Calculated properties

Formula; Symmetry; System; Functional; Remark; Result
Ta5Nb4Pd; P4/mmm; -; r2SCAN meta-GGA; -; DOS near E_F (about ±0.2 eV) 1.047 states/eV per atom
SrZn2Ge2; P4/nmm; -; HSE12s; -; DOS near E_F (about ±0.2 eV) 0.185 states/eV per atom
(100) CaRu2As2 surface; I4/mmm; thickness t = 6.2 Å; WC; -; DOS near E_F (about ±0.2 eV) 0.679 states/eV per atom
(110) Ag4CuIn surface; P4/mmm; thickness t = 4.2 Å; DFT-LDA; doubtful; DOS near E_F (about ±0.2 eV) 0.422 states/eV per atom
(0001) Ti6Sn2O surface; P-3m1; thickness t = 14.2 Å; r2SCAN meta-GGA; -; DOS near E_F (about ±0.2 eV) 1.064 states/eV per atom
(001) α-UB2C surface; -; thickness t = 8.1 Å; HSE06 hybrid DFT; -; DOS near E_F (about ±0.2 eV) 0.477 states/eV per atom
(100) SrZn2AlSi surface; I4mm; thickness t = 6.4 Å; DFT (PBEsol); doubtful; DOS near E_F (about ±0.2 eV) 0.460 states/eV per atom
CaIr2GaSi; P4/nmm; -; DFT (PBEsol); -; "DOS near E_F (about ±0.2 eV) 0.321 states/eV per atom; Hill shear modulus 56.11 GPa; aggregate Young's modulus Y (VRH) 150.4 GPa; C11 228.6 GPa; C12 109.3 GPa; C13 126.1 GPa"
(100) SrCa2Ga2 surface; I4/mmm; thickness t = 9.7 Å; r2SCAN+SOC; -; DOS near E_F (about ±0.2 eV) 0.750 states/eV per atom
(110) Ti6C3O2 surface; C2/m; thickness t = 13.0 Å; TM; -; DOS near E_F (about ±0.2 eV) 0.475 states/eV per atom
(010) Ca3Sc2HfAs6 surface; C2/m; thickness t = 5.9 Å; r2SCAN+SOC; -; DOS near E_F (about ±0.2 eV) 0.542 states/eV per atom
MgHfZn2; Fm-3m; -; r2SCAN meta-GGA; -; "DOS near E_F (about ±0.2 eV) 0.273 states/eV per atom; average electron speed at the Fermi level 6.400 10⁵ m/s"